Simulation summary

trigonal cesium thallium titanium bromide CsTlTiBr₆ in #156 by DFT-PBEsol (remark: without LO-TO splitting) -> highest Γ-point phonon frequency 251 cm^-1